Simulation summary

Ru(0001)-(2×2) with 0.25 ML of O in hcp sites, surface Ru atom (bonded to H, O and 9 Ru; 1.1 Å below the adsorbate-free surface's top heavy atom) beside the adsorbed product of the step Ru(EtCp)2 → C14H17Ru* + H* (Ru(EtCp)2 dissociates at a C-H bond of an ethyl's CH3), surface coverage 0.99 nm⁻² by r2SCAN+rVV10 (remark: the product may have lower forms) -> bond length Ru-H 1.90 Å, bond length Ru-O 2.02 Å, shortest bond length Ru-Ru 2.59 Å, longest bond length Ru-Ru 2.81 Å